Relaxed structures from a DFT study of N on Se's site at the Zn core of the 30° Shockley partial in ZnSe (F-43m)

They can include metastable forms and reference structures, such as a clean host or a free molecule. Learned potentials proposed many of the starting structures, and made any amorphous part.

The defect in the dipole's cell (NSe287Zn288, charge -1), relaxed in r2SCAN:
576
Lattice="21.4935 -19.6491 0.9503 20.2659 19.6491 -1.1305 0 0 16.0278" pbc="T T T"
Se 11.004 9.393 -0.546
Zn 27.243 10.251 -0.52
Se 27.239 12.682 -0.482
Se 15.692 6.114 -0.381
Se 22.671 6.126 -0.353
Zn 24.971 6.954 -0.417
Se 17.989 9.385 -0.379
Se 24.943 9.399 -0.43
Zn 13.327 10.193 -0.444
Zn 20.305 10.207 -0.376
Se 13.35 12.667 -0.441
Se 20.314 12.661 -0.353
Zn 15.678 13.467 -0.365
Zn 22.633 13.495 -0.385
Zn 22.741 3.675 -0.282
Zn 18.005 6.925 -0.347
Se 22.665 15.944 -0.316
Zn 18.065 16.76 -0.27
Zn 20.627 0.405 -0.088
Zn 13.698 0.392 -0.035
Se 16.167 -3.693 0.145
Se 30.172 -3.528 0.126
Zn 18.456 -2.865 0.08
Zn 25.44 -2.849 0.084
Se 13.921 -6.973 0.331
Zn 30.18 -6.014 0.288
Zn 11.548 -2.865 0.288
Zn 9.293 -6.151 0.542
Se 9.274 -3.734 0.614
Zn 32.5 -2.916 0.576
Se 37.223 -3.716 0.658
Zn 4.724 -2.853 0.749
Se 39.668 -0.426 0.804
Zn 37.381 0.411 0.847
Se 4.802 -0.403 0.856
Se 32.767 -0.418 0.883
Zn 9.392 0.282 1.05
Zn 2.536 0.428 0.953
Se 37.573 2.86 1.063
Zn 5.121 3.681 1.192
Zn 33.069 3.787 1.212
Se 33.067 6.207 1.278
Zn 30.73 0.666 1.405
Se 9.817 2.766 1.364
Zn 7.518 6.912 1.393
Se 30.748 3.036 1.452
Se 12.164 6.053 1.531
Zn 28.416 7.012 1.455
Se 28.411 9.44 1.47
Zn 26.088 13.506 1.536
Zn 12.174 3.543 1.587
Zn 26.205 3.656 1.607
Se 26.147 6.112 1.572
Zn 14.48 6.889 1.609
Zn 21.498 6.939 1.649
Se 14.49 9.366 1.568
Se 21.47 9.391 1.626
Zn 16.811 10.184 1.621
Zn 23.78 10.218 1.581
Se 16.835 12.65 1.639
Se 23.776 12.663 1.61
Se 16.961 2.851 1.723
Se 23.918 2.85 1.73
Zn 19.261 3.666 1.742
Se 19.191 6.121 1.663
Zn 19.159 13.475 1.655
Se 19.205 15.934 1.726
Zn 21.535 16.774 1.702
Se 28.685 -0.41 1.82
Se 21.831 -0.413 1.917
Zn 17.157 0.4 1.914
Zn 24.133 0.407 1.867
Se 14.886 -0.424 1.972
Se 24.25 -16.766 2.108
Zn 19.631 -15.948 2.136
Se 19.641 -3.678 2.092
Se 26.656 -3.659 2.119
Zn 14.977 -2.868 2.137
Zn 21.944 -2.864 2.072
Zn 28.997 -2.863 2.134
Se 19.7 -13.495 2.209
Se 26.661 -13.498 2.221
Zn 22.025 -12.67 2.189
Se 22.045 -10.213 2.208
Zn 17.417 -9.389 2.249
Zn 24.369 -9.398 2.222
Se 17.391 -6.946 2.227
Se 24.362 -6.937 2.183
Zn 19.698 -6.127 2.174
Zn 26.682 -6.122 2.22
Zn 15.12 -12.646 2.298
Se 15.107 -10.212 2.331
Se 29.018 -10.247 2.306
Se 31.34 -6.92 2.316
Zn 12.751 -6.138 2.335
Se 12.707 -3.718 2.285
Zn 31.332 -9.409 2.386
Zn 10.46 -9.396 2.482
Se 10.448 -6.971 2.529
Zn 33.677 -6.17 2.508
Se 33.726 -3.693 2.573
Zn 8.134 -2.826 2.628
Se 5.828 -3.713 2.736
Zn 36.074 -2.903 2.667
Zn 40.844 0.415 2.818
Se 1.368 -0.415 2.947
Se 36.229 -0.435 2.854
Zn 6.013 0.368 2.867
Zn 33.982 0.463 2.89
Se 8.224 -0.465 2.977
Zn 36.47 3.712 3.082
Se 6.261 2.843 3.196
Se 34.148 2.89 3.197
Zn 31.911 7.021 3.298
Zn 8.663 3.512 3.38
Se 8.67 6.041 3.401
Zn 29.563 3.819 3.471
Se 29.594 6.231 3.454
Zn 10.985 6.889 3.509
Se 10.996 9.382 3.454
Zn 27.245 10.25 3.486
Se 27.24 12.68 3.524
Se 13.435 2.805 3.632
Se 15.689 6.108 3.623
Zn 24.978 6.945 3.58
Se 17.987 9.383 3.628
Se 24.947 9.391 3.573
Zn 13.321 10.183 3.562
Zn 20.304 10.205 3.631
Se 13.347 12.659 3.567
Zn 15.677 13.462 3.642
Zn 22.632 13.492 3.623
Se 27.346 2.875 3.658
Zn 15.732 3.641 3.7
Zn 22.747 3.674 3.728
Se 22.676 6.123 3.653
Zn 18.003 6.922 3.658
Se 20.312 12.66 3.655
Se 22.663 15.943 3.695
Zn 18.066 16.756 3.739
Zn 27.52 0.442 3.831
Se 20.454 2.851 3.756
Se 11.447 -0.509 3.861
Se 18.347 -0.414 3.931
Se 25.266 -0.427 3.92
Zn 20.639 0.402 3.906
Zn 13.657 0.329 3.979
Se 20.764 -16.779 4.132
Zn 23.101 -15.95 4.114
Se 16.162 -3.683 4.148
Se 23.13 -3.68 4.091
Zn 18.454 -2.862 4.085
Zn 25.447 -2.884 4.101
Se 23.171 -13.489 4.189
Zn 18.565 -12.666 4.222
Zn 25.506 -12.68 4.219
Se 18.57 -10.218 4.247
Se 25.529 -10.213 4.231
Zn 20.886 -9.398 4.213
Se 20.867 -6.945 4.182
Se 27.865 -6.934 4.242
Zn 16.217 -6.124 4.231
Zn 23.182 -6.136 4.178
Se 30.201 -3.615 4.217
Se 16.247 -13.493 4.289
Zn 13.944 -9.391 4.342
Zn 27.86 -9.41 4.294
Se 13.919 -6.961 4.333
Zn 30.188 -6.112 4.315
Zn 11.565 -2.844 4.327
Se 11.63 -10.203 4.471
Zn 9.289 -6.136 4.553
Se 9.274 -3.726 4.612
Zn 32.547 -2.916 4.578
Se 37.223 -3.721 4.668
Zn 4.723 -2.856 4.761
Se 39.682 -0.43 4.816
Se 4.799 -0.405 4.879
Se 32.768 -0.419 4.877
Zn 37.404 0.412 4.871
Zn 2.532 0.424 4.966
Se 37.577 2.861 5.076
Zn 5.108 3.681 5.185
Zn 33.077 3.789 5.223
Se 33.066 6.207 5.286
Zn 30.735 0.663 5.418
Se 9.898 2.773 5.437
Zn 7.51 6.917 5.371
Se 30.752 3.03 5.469
Se 12.18 6.1 5.538
Zn 28.419 7.02 5.473
Se 28.412 9.446 5.481
Zn 26.096 13.509 5.541
Zn 12.205 3.615 5.585
Se 26.142 6.141 5.593
Zn 14.499 6.907 5.614
Se 14.494 9.38 5.577
Se 21.473 9.39 5.631
Zn 16.815 10.191 5.628
Zn 23.786 10.215 5.586
Se 16.834 12.655 5.648
Se 23.783 12.663 5.615
Se 16.96 2.852 5.725
Se 23.913 2.85 5.748
Zn 19.262 3.663 5.747
Zn 26.183 3.701 5.666
Se 19.192 6.12 5.668
Zn 21.501 6.938 5.656
Zn 19.158 13.476 5.663
Se 19.202 15.934 5.736
Zn 21.53 16.774 5.71
Zn 10.274 0.283 5.767
Se 21.806 -0.42 5.934
Se 28.695 -0.403 5.931
Zn 17.166 0.402 5.925
Zn 24.094 0.405 5.914
Se 14.895 -0.425 5.987
Se 24.241 -16.769 6.116
Zn 19.636 -15.949 6.146
Se 19.636 -3.681 6.096
Se 26.641 -3.674 6.14
Zn 21.94 -2.871 6.08
Se 19.702 -13.496 6.219
Se 26.654 -13.499 6.224
Zn 22.027 -12.673 6.198
Se 22.044 -10.216 6.217
Zn 24.367 -9.405 6.231
Se 17.387 -6.947 6.232
Se 24.358 -6.943 6.193
Zn 19.694 -6.129 6.182
Zn 26.68 -6.144 6.235
Zn 14.988 -2.866 6.155
Zn 28.963 -2.881 6.178
Zn 15.121 -12.645 6.305
Se 15.105 -10.212 6.336
Se 29.015 -10.248 6.308
Zn 17.416 -9.39 6.256
Se 31.347 -6.948 6.347
Se 12.72 -3.73 6.304
Zn 31.337 -9.436 6.4
Zn 12.756 -6.15 6.351
Zn 10.462 -9.396 6.492
Se 10.45 -6.972 6.534
Zn 33.682 -6.179 6.519
Se 33.727 -3.7 6.589
Zn 8.166 -2.858 6.647
Se 5.844 -3.704 6.744
Zn 36.077 -2.907 6.679
Zn 40.838 0.415 6.837
Se 8.214 -0.437 6.905
Se 36.226 -0.438 6.862
Zn 5.98 0.442 6.875
Zn 33.979 0.458 6.907
Se 1.36 -0.415 6.959
Zn 36.467 3.71 7.093
Se 6.273 2.886 7.194
Se 34.144 2.885 7.208
Zn 31.91 7.016 7.311
Zn 8.672 3.629 7.368
Se 8.664 6.111 7.398
Zn 29.561 3.812 7.501
Se 29.593 6.224 7.465
Zn 10.997 6.902 7.529
Se 10.998 9.394 7.479
Zn 27.245 10.249 7.5
Se 27.24 12.68 7.533
Se 13.447 2.834 7.635
Se 15.692 6.114 7.631
Zn 24.974 6.95 7.61
Se 17.989 9.384 7.633
Se 24.946 9.395 7.586
Zn 13.324 10.189 7.575
Zn 20.305 10.205 7.636
Se 13.345 12.664 7.584
Zn 22.633 13.492 7.627
Se 27.342 2.874 7.686
Zn 15.753 3.65 7.711
Zn 22.745 3.675 7.749
Se 22.674 6.124 7.664
Zn 18.006 6.924 7.665
Se 20.314 12.66 7.659
Zn 15.676 13.464 7.654
Se 22.665 15.942 7.697
Se 20.452 2.851 7.766
Zn 18.062 16.758 7.75
Se 11.455 -0.463 7.937
Se 18.351 -0.416 7.943
Se 25.264 -0.427 7.945
Zn 20.64 0.403 7.934
Zn 13.699 0.393 7.977
Zn 27.518 0.449 7.968
Se 20.762 -16.78 8.144
Zn 23.101 -15.95 8.126
Se 23.124 -3.682 8.099
Zn 18.457 -2.864 8.093
Zn 25.439 -2.885 8.132
Se 23.172 -13.491 8.199
Zn 18.562 -12.668 8.23
Zn 25.51 -12.685 8.23
Se 25.529 -10.218 8.24
Zn 20.883 -9.399 8.221
Se 20.863 -6.947 8.19
Zn 16.219 -6.131 8.24
Zn 23.177 -6.137 8.188
Se 16.169 -3.691 8.158
Se 30.195 -3.621 8.229
Se 16.244 -13.496 8.297
Se 18.567 -10.219 8.255
Zn 27.862 -9.424 8.308
Se 13.922 -6.97 8.346
Se 27.862 -6.944 8.255
Zn 30.182 -6.117 8.334
Zn 11.548 -2.864 8.302
Zn 13.944 -9.399 8.353
Se 11.629 -10.207 8.481
Zn 9.294 -6.151 8.559
Se 9.275 -3.734 8.628
Zn 32.542 -2.916 8.593
Se 37.218 -3.719 8.684
Zn 4.724 -2.854 8.763
Se 39.664 -0.428 8.831
Se 4.801 -0.404 8.87
Se 32.754 -0.424 8.881
Zn 37.377 0.407 8.896
Zn 2.535 0.427 8.97
Zn 9.393 0.282 9.063
Se 37.569 2.857 9.088
Zn 5.121 3.68 9.208
Zn 33.064 3.775 9.24
Se 33.064 6.196 9.296
Se 9.817 2.766 9.378
Zn 7.518 6.91 9.411
Zn 30.722 0.65 9.454
Se 30.744 3.021 9.492
Se 12.164 6.053 9.546
Zn 28.416 7.006 9.491
Se 28.411 9.435 9.491
Zn 26.088 13.506 9.55
Zn 12.174 3.542 9.601
Se 26.142 6.122 9.611
Zn 14.48 6.887 9.623
Se 14.491 9.365 9.584
Se 21.469 9.39 9.638
Zn 16.812 10.182 9.635
Zn 23.779 10.219 9.594
Se 23.776 12.663 9.622
Se 16.961 2.85 9.735
Zn 26.199 3.672 9.724
Se 19.19 6.12 9.675
Zn 21.497 6.938 9.665
Se 16.836 12.648 9.654
Zn 19.16 13.473 9.669
Se 19.206 15.932 9.741
Zn 21.535 16.773 9.715
Se 23.914 2.85 9.764
Zn 19.261 3.665 9.757
Zn 17.156 0.398 9.926
Se 14.886 -0.425 9.983
Se 21.825 -0.415 9.953
Se 28.694 -0.392 10.034
Zn 24.124 0.408 9.959
Se 24.25 -16.767 10.123
Se 19.634 -3.681 10.106
Zn 21.936 -2.867 10.091
Zn 19.629 -15.951 10.156
Se 19.698 -13.498 10.227
Se 26.66 -13.499 10.238
Zn 22.023 -12.673 10.205
Se 22.042 -10.216 10.224
Zn 24.365 -9.402 10.238
Se 17.388 -6.95 10.243
Se 24.356 -6.941 10.199
Zn 19.695 -6.13 10.192
Zn 26.675 -6.128 10.241
Se 26.641 -3.665 10.154
Zn 14.977 -2.869 10.151
Zn 28.974 -2.86 10.193
Zn 15.116 -12.651 10.315
Se 15.104 -10.218 10.346
Se 29.017 -10.249 10.328
Zn 17.414 -9.392 10.265
Se 12.707 -3.72 10.3
Zn 31.33 -9.409 10.419
Se 31.331 -6.915 10.379
Zn 12.751 -6.14 10.351
Zn 10.46 -9.398 10.502
Se 10.448 -6.974 10.546
Zn 33.673 -6.166 10.533
Se 33.71 -3.689 10.611
Zn 8.135 -2.826 10.642
Se 5.829 -3.713 10.75
Zn 36.061 -2.903 10.692
Zn 40.845 0.415 10.839
Se 36.177 -0.435 10.883
Zn 6.015 0.369 10.88
Se 8.225 -0.465 10.99
Se 1.368 -0.415 10.963
Zn 33.905 0.436 10.958
Zn 36.452 3.702 11.105
Se 6.263 2.844 11.211
Se 34.131 2.868 11.224
Zn 31.898 7 11.32
Zn 8.664 3.512 11.395
Se 8.671 6.042 11.417
Zn 29.53 3.769 11.548
Se 29.588 6.19 11.477
Zn 10.986 6.89 11.526
Se 10.999 9.383 11.478
Zn 27.243 10.251 11.503
Se 27.239 12.681 11.538
Se 13.435 2.803 11.644
Se 15.689 6.106 11.636
Zn 24.967 6.959 11.609
Se 17.988 9.382 11.641
Se 24.942 9.402 11.591
Zn 13.324 10.186 11.578
Zn 20.304 10.205 11.644
Se 13.35 12.661 11.584
Zn 22.633 13.493 11.636
Se 27.346 2.764 11.711
Zn 15.731 3.639 11.712
Se 22.669 6.125 11.67
Zn 18.002 6.921 11.671
Se 20.314 12.66 11.667
Zn 15.679 13.464 11.657
Se 22.666 15.943 11.707
Se 20.446 2.852 11.773
Zn 22.74 3.674 11.761
Zn 18.064 16.757 11.752
Se 11.446 -0.511 11.874
Se 18.335 -0.417 11.947
Zn 20.622 0.403 11.931
Se 25.317 -0.419 11.977
Zn 13.655 0.327 11.991
Se 20.766 -16.779 12.149
Zn 23.103 -15.947 12.129
Se 23.116 -3.682 12.105
Zn 18.449 -2.866 12.101
Zn 25.421 -2.87 12.148
Se 23.173 -13.486 12.205
Zn 18.557 -12.671 12.239
Zn 25.507 -12.673 12.235
Se 25.532 -10.205 12.247
Zn 20.883 -9.4 12.229
Se 20.867 -6.948 12.198
Zn 16.212 -6.129 12.247
Zn 23.182 -6.135 12.199
Se 16.158 -3.688 12.163
Se 16.238 -13.503 12.306
Se 18.567 -10.222 12.263
Zn 27.861 -9.396 12.313
Se 13.915 -6.97 12.348
Se 27.863 -6.917 12.26
Se 30.15 -3.531 12.283
Zn 11.565 -2.845 12.341
Zn 27.649 0.283 12.314
Zn 13.937 -9.402 12.359
Zn 30.162 -6.037 12.363
Se 11.625 -10.221 12.487
Zn 9.289 -6.136 12.568
Se 9.273 -3.726 12.626
Zn 32.515 -2.86 12.605
Se 37.222 -3.72 12.685
Zn 4.724 -2.854 12.774
Se 39.668 -0.428 12.829
Se 4.802 -0.404 12.893
Se 32.581 -0.381 12.919
Zn 37.384 0.408 12.886
Zn 2.536 0.426 12.979
Se 37.576 2.858 13.09
Zn 5.11 3.686 13.199
Zn 33.011 3.728 13.246
Se 33.043 6.16 13.301
Zn 7.513 6.926 13.385
Zn 30.349 0.459 13.522
Se 9.899 2.772 13.451
Se 30.716 2.881 13.498
Zn 28.414 7.013 13.483
Se 28.41 9.44 13.493
Zn 12.207 3.613 13.599
Se 12.183 6.097 13.551
Se 26.137 6.137 13.604
Zn 14.501 6.907 13.627
Se 14.499 9.379 13.59
Se 21.47 9.393 13.646
Zn 16.819 10.191 13.641
Zn 23.781 10.223 13.602
Se 23.781 12.669 13.63
Zn 26.095 13.512 13.555
Se 16.954 2.851 13.74
Zn 26.201 3.693 13.665
Se 19.188 6.121 13.683
Zn 21.495 6.941 13.671
Se 16.838 12.654 13.66
Zn 19.161 13.476 13.676
Se 19.205 15.934 13.747
Zn 21.533 16.775 13.722
Zn 10.275 0.282 13.781
Se 23.915 2.846 13.761
Zn 19.255 3.665 13.762
Se 21.795 -0.421 13.949
N 28.673 -0.363 13.897
Zn 17.157 0.401 13.939
Zn 24.087 0.388 13.937
Zn 28.841 -2.326 14.029
Se 14.888 -0.429 14.002
Se 24.244 -16.766 14.129
Se 19.631 -3.685 14.112
Se 26.685 -3.596 14.143
Zn 21.934 -2.87 14.098
Zn 19.634 -15.946 14.16
Se 19.704 -13.493 14.233
Se 26.658 -13.493 14.238
Zn 22.03 -12.664 14.212
Se 22.054 -10.205 14.231
Zn 24.378 -9.378 14.246
Se 17.384 -6.955 14.246
Se 24.385 -6.912 14.207
Zn 19.69 -6.133 14.197
Zn 14.986 -2.869 14.17
Zn 15.095 -12.668 14.319
Se 29.018 -10.238 14.322
Zn 17.406 -9.399 14.27
Zn 26.711 -6.072 14.25
Se 12.719 -3.734 14.318
Se 15.095 -10.23 14.35
Zn 31.336 -9.411 14.413
Se 31.345 -6.922 14.358
Zn 12.754 -6.154 14.365
Zn 10.46 -9.401 14.505
Se 10.448 -6.977 14.547
Zn 33.68 -6.155 14.527
Se 33.719 -3.682 14.598
Zn 8.166 -2.857 14.661
Zn 36.064 -2.898 14.688
Se 5.844 -3.701 14.758
Zn 40.841 0.417 14.841
Se 8.214 -0.437 14.919
Se 36.182 -0.429 14.863
Zn 5.981 0.444 14.889
Zn 33.909 0.448 14.885
Se 1.362 -0.414 14.969
Zn 36.455 3.708 15.101
Se 6.274 2.887 15.207
Se 34.138 2.875 15.22
Zn 31.903 7.008 15.316
Zn 8.673 3.63 15.381
Se 8.665 6.112 15.41
Zn 27.687 0.304 15.466
Zn 29.548 3.796 15.46
Se 29.591 6.211 15.47
Zn 10.999 6.902 15.539
Se 27.363 2.794 15.641
Se 13.446 2.833 15.65
Zn 15.752 3.65 15.727
Se 20.447 2.854 15.779
Se 25.345 -0.401 15.913
Se 11.454 -0.463 15.952
Se 18.342 -0.417 15.957
Zn 23.104 -15.945 16.138
Se 23.132 -3.673 16.112
Se 20.766 -16.777 16.154
Se 23.177 -13.484 16.211
Zn 18.558 -12.667 16.242
Zn 25.514 -12.674 16.242
Zn 20.885 -9.395 16.233
Se 20.87 -6.942 16.202
Zn 23.186 -6.127 16.198
Se 16.24 -13.497 16.309
Se 18.569 -10.218 16.267
Se 25.537 -10.205 16.252
Zn 27.869 -9.398 16.317
Se 27.877 -6.915 16.262
Zn 16.217 -6.133 16.253
Zn 13.941 -9.403 16.364
Se 11.627 -10.214 16.492
